First-principles data

Calculations on CsNaThTe3 in Cmcm (element: Cs) with PBEsol, harmonic yield a Cs RMS thermal displacement per Cartesian direction at 298 K from PBEsol of 0.185 Å.